At the Boltzmann equation in r2SCAN+rVV10 level, Mg2CdSe3 in Cc shows a lattice thermal conductivity anisotropy ratio κ_max/κ_min at room temperature (BTE, r2SCAN) of 1.16, a lattice contribution to the thermal conductivity along the least conducting axis at room temperature, calculated by solving the BTE with the r²SCAN functional of 4.95 W m-1 K-1, a mean relative spectral width of the phonon modes at room temperature from Boltzmann transport theory at the r²SCAN level of 1.01 % and a Tr(κL)/3 at room temperature from DFT (r2SCAN) and the Boltzmann transport equation of 5.30 W m-1 K-1.

At the r2SCAN, from the elastic constants level, ScCrTeO6 in P321 shows a polycrystalline P-wave velocity VP of 7.57 km/s, a shear-wave speed in the polycrystal of 4.13 km/s and a ΘD (elastic) of 612 K.

According to r2SCAN, YMoN3 in Pna2_1 has a mass density of 6.19 g/cc, a formation energy with respect to competing phases of 43 meV per atom and an E_coh of 5.90 eV atom⁻¹.

At the r2SCAN level, Sc6AsSe5 in C2/m shows a cell volume per atom of 20.5 Å3/atom.

According to r2SCAN+rVV10, Cu2CdSiTe4 in Pmn21 has a magnetic moment of 0.00 μ_B/atom.

According to r2SCAN+U+rVV10, CoAl3O6 in R3 has a magnetic moment of 0.00 μ_B/atom.

According to r2SCAN+U, Sr3TiRuO7 in I4mm has a mass density of 5.57 g/cc, a formation energy with respect to competing phases of 4 meV per atom and a density of states at the Fermi level of 0.11 per eV per atom.

At the r2SCAN+rVV10 level, Sr8AgN4 in R-3m shows a shear modulus of elasticity of 15 GPa and an elastic modulus (E) of 38 GPa.

At the r2SCAN level, antifluorite Li2Se shows a formation energy per atom of -1.43 eV atom⁻¹. As measured, it has a formation enthalpy of -401.8 kJ/mol, or -1.388 eV/atom.

At the r2SCAN level, the (111) surface of V2B3 in Cmcm shows a surface energy per unit area of 2.97 J m-2.

According to r2SCAN, SrMg3GeN4 in Cm has a mass density of 4.07 g/cc, a formation energy with respect to competing phases of 66 meV per atom and an E_coh of 4.16 eV atom⁻¹.

At the r2SCAN level, the (20-21) surface plane of ErMgTl in P-62m shows a surface energy per unit area of 1.12 J m-2.